Calculated properties

## antifluorite Mg2Ge in Fm-3m, (110) surface, ending in half a plane of Mg2Ge over Mg2Ge, from the bulk band edges
HSE results
ionization potential: 3.87 eV

## Sr3BCNCl2 in Pnma, (101) surface, ending in half a plane of Sr over C, half a plane of Sr and Cl, from the bulk band edges
HSE results
ionization potential: 3.43 eV

## Ag2ScGaSe4 in I-4, (101) surface, ending in Ag over Se, from the bulk band edges
HSE results
ionization potential: 6.53 eV

## SrAg2Te2 (0001) surface in P-3m1, Ag termination above Te, from the bulk band edges
HSE results
ionization potential: 5.16 eV

## Ni3V2O8 (010) surface in Cmce, a half-occupied layer of O termination above NiVO2, from the bulk band edges
HSE results
ionization potential: 8.67 eV

## C6H12N2NiO6 (101) surface in P21, H (out of CH) termination above OH3 (out of CONH3), H, a half-occupied layer of H, H, CN (out of CONH3), CN, CH, 2 H, C (out of CH) and Ni, from the bulk band edges
HSE results
ionization potential: 5.36 eV

## CuBSeS (010) surface in Cc, S termination above B, from the bulk band edges
r²SCAN results
ionization potential: 5.00 eV

## LaCu7O12 (100) surface in Im-3, LaCu3O4 termination above 2 O, from the bulk band edges
r²SCAN results
ionization potential: 4.70 eV

## ordered In0.5Ga0.5Sb (001) surface in I-42d, a half-occupied layer of Sb termination above InGa, from the bulk band edges
r2SCAN+rVV10 results
ionization potential: 4.68 eV

## Cd3ZnS4 in P-43m, (110) surface, ending in CdZnS2 over S, from the bulk band edges
r²SCAN results
ionization potential: 6.36 eV

## La4N2S3 (101) surface in Pnnm, S (out of LaS) termination above La (out of LaS) and La, from the bulk band edges
HSE results
ionization potential: 5.53 eV

## orthorhombic PbCl2 (101) surface, Cl termination above Pb, from the bulk band edges
HSE results
ionization potential: 7.68 eV